Simulation summary

DFT (r2SCAN) run on amorphous InGaZnO_x (In/Ga/Zn molar ratio 2/3/1), O atom (bonded to 2 Ga and 1 Zn; to 2 Ga and 2 Zn without the defect; 2.71 Å from the defect) at interstitial H (charge -1; as H on metal; nearest metals Ga at 1.7 Å, Zn at 1.8 Å, Ga at 2.7 Å, Ga at 3.1 Å and In at 3.2 Å) (remark: such values missed their lab check; a learned potential made the glass; usually not the lowest form at this charge) finished: C_Q(¹⁷O) = 4.85 MHz, EFG asymmetry parameter η = 0.82
r2SCAN-D4/SMD//B3LYP-D4 run on aqueous cleavage of the Si-O bond of Si(OH)3-OAs(OH)2 (a cluster model of arsenic-doped oxide) by HF2⁻ with NH4⁺, 3 additional explicit water molecules, 1 M preassociated etchant, associative pathway (remark: this method missed its lab check) finished: Gibbs free energy of activation ΔG‡ at 25 °C for the greatest climb from the reactants or any previously reached minimum = 30.8 kJ/mol, log10(k_Eyring/s⁻¹) per bond at 25 °C with 1 mol/L pre-associated etchant = 7.4
HSE06-D3(BJ)//r2SCAN+rVV10 with a CCSD(T) cluster correction run on single-silanol-terminated (101) surface of α-cristobalite SiO₂ with a hydroxyl density of 4.9 nm⁻², etch step (*CH2)Si(CH3)3 + HF(g) → *CH3 + SiF(CH3)3(g) (HF breaking the last Si-C back bond), lateral cell size: 1.63 nm² (remark: not checked against measurements) finished: binding energy of the reactant to the surface (negative if bound) = -0.61 eV, energy of the separated products relative to the separated reactants = -1.17 eV, reaction energy from separated reactants to adsorbed products = -1.82 eV, desorption energy E_des of the volatile product = 0.65 eV
r2SCAN with HSE06 band edges run on A-lanthana, Cu on the La site (remark: a charge may not be stable; a lower state may be missing; a further charge may be stable; this method missed its lab check) finished: lowest stable defect charge state = -4 e
LC-ωPBE-D3(BJ)/SMD//B3LYP-D4 run on the aqueous cleavage of the Si-O bond of Si(OSi(OH)3)F2-OSi(OH)3 (a cluster model of SiO2) by HF2⁻, 3 further explicit waters, etchant at 1 mol/L, associative path (remark: this method missed its lab check) finished: Gibbs free energy of the fourth transition state (Si-O bond cleavage) relative to the separated reactants at 25 °C = 7.8 kJ/mol, relative Gibbs energy of the post-reaction complex (25 °C, separated reactants as zero) = -17.9 kJ/mol
DFT (r2SCAN) run on amorphous InGaO_x (In/Ga = 3/1), O atom (bonded to 4 In at 2.08 to 2.40 Å), melt-quench model no. 7, without defects (remark: such values missed their lab check; a learned potential made the glass) finished: C_Q(¹⁷O) = 2.49 MHz, EFG asymmetry parameter η = 0.86
DFT (r2SCAN) run on amorphous In-Ga-Zn oxide (In:Ga:Zn = 2:1:1), In atom (with a share of the trapped electrons; neighbours O at 2.19, 2.22, 2.23 and 2.27 Å; H at 2.06 Å; nearest metal In at 2.79 Å; 1.83 Å from the defect) at an O vacancy holding one H (charge -1; as H on metal; the missing O was bonded to 3 In and 1 Zn; nearest metals In at 1.8 Å, In at 2.1 Å, Zn at 2.2 Å, In at 2.3 Å and Ga at 3.2 Å) (remark: such values missed their lab check, which had only other elements; a learned potential made the glass; it may ionize in a larger cell; metals trap two of the electrons, and in HSE06 such forms are almost never as stable as charge +1) finished: C_Q (e²qQ/h) of ¹¹⁵In = -263 MHz, EFG asymmetry parameter η = 0.43
hybrid DFT (HSE06) run on V_O near the m-ZrO₂(001)/a-SiO₂ interface, 2.6 Å into monoclinic ZrO₂ from interface 2, site bonded to 4 Zr (remark: one site in one model) finished: net magnetic moment (spin only) in charge state +2 = 0.00 μ_B, d_min(Zr–Zr) across the vacancy, q = +2 = 3.65 Å
DFT-PBEsol run on hydroxyl-terminated α-Al₂O₃(0001) (15.3 μ-OH/nm²), band of the O-H stretch of hydrogen-bonded OH bonded to two Al (mixed with the O-H stretch of weakly hydrogen-bonded OH bonded to two Al; one mode per cell) at the reacting site after the step O-H* + SiH2Cl2 → O-SiH2Cl* + HCl, slab model with a cell area of 1.4 nm² (remark: the product may have lower forms) finished: avg. bond length (stretching bonds) = 0.973 Å
transition-state theory on PBEsol with r2SCAN+rVV10's prefactor run on a single Mo adatom on monolayer 1T-SnS2 (remark: the same calculation in r2SCAN+rVV10 missed its lab check on barriers; assumes that the spin changes freely along the path) finished: jump rate per path along the easiest diffusion direction at 25 °C = 3.3e-17 s⁻¹, jump rate per path along the easiest diffusion direction at 100 °C = 2.8e-11 s⁻¹, jump rate per path along the easiest diffusion direction at 250 °C = 0.00016 s⁻¹, jump rate per path along the easiest diffusion direction at 400 °C = 0.92 s⁻¹
r2SCAN+rVV10 run on Ru(0001) with no preadsorbed species, band of the up-and-down vibration of H bonded to three Ru (one mode per cell) at the reacting site after the step RuCp2 → C10H9Ru* + H* (RuCp2 dissociates at a C-H bond of a ring), slab model with a cell area of 1.0 nm² (remark: such values missed their lab check in r2SCAN+rVV10; the product may have lower forms) finished: harmonic frequency = 1167 cm^-1, harmonic frequency ω of the deuterated analog (D for H) = 827 cm^-1
r2SCAN+rVV10 run on cluster of 5 Fe atoms on Cu(111), best structure from the search, no reaction with the substrate (remark: this method missed its lab check) finished: energy gain per atom on clustering of isolated adatoms (positive if clustering is favourable) = 0.65 eV, dissociation energy for loss of one atom as an isolated adatom = 0.83 eV, formation energy per atom with respect to bulk metal = 1.22 eV, per-atom atomisation energy of the adsorbed cluster into gas-phase atoms, leaving the clean slab = 3.67 eV, fragmentation energy into adsorbed clusters of 3 and 2 atoms = 1.40 eV
PBEsol ΔSCF on r2SCAN+rVV10 geometries run on clean (110)-oriented GaAs surface, surface As atom (bonded to H and 3 Ga; 0.6 Å below the adsorbate-free surface's top heavy atom) beside the adsorbed product of the step N2H4 → NHNH2* + H* (N2H4 dissociates at a bond to H), coverage 0.74 × 10¹⁴ cm⁻² (remark: its lab check passed, but had no case like this; the product may have lower forms) finished: binding energy offset of the arsenic 3d5/2 photoemission peak from the substrate's own peak = 0.44 eV
r2SCAN+rVV10 run on Si₀.₅Ge₀.₅(100) with every dimer's Si capped by OH and its Ge by H, the OH groups on alternate sides of the row, band of the bend of GeH bonded to three Si (2 modes per cell) at the reacting site before the step O-H* + MoO2Cl2 → O-MoO2Cl* + HCl, slab model with a cell area of 1.2 nm² (remark: not checked against measurements; one random arrangement of the alloy) finished: per-cell infrared absorption intensity for light polarized normal to the surface = 0.9 km/mol
HSE06+D3(BJ) run on interstitial hydrogen near the interface between amorphous SiO₂ and monolayer MoS₂, 0.4 Å deep on the ML MoS₂ side of interface 2, +1 charge state bonded to 1 O, -1 charge state bonded to 1 S (remark: one site in one model) finished: net magnetic moment (spin only) in charge state +1 = 0.00 μ_B, minimum bond length at the H atom (H–O bond), charge state +1 = 0.992 Å, IAO charge of the H atom, charge state +1 = 0.41 e
PBEsol ΔSCF on r2SCAN+rVV10 geometries run on bare Mo(110), O atom (bonded to C and Si) of intact adsorbed (3-aminopropyl)triethoxysilane, coverage 0.65 per nm² (remark: not checked against measurements; the hole is probably overscreened in this small cell; a charge-transfer final state, so the main line may lie higher) finished: core-level O 1s binding-energy shift (relative to O bonded to C and Si in gaseous APTES, after adding the adsorbate-free surface's work function) = 0.35 eV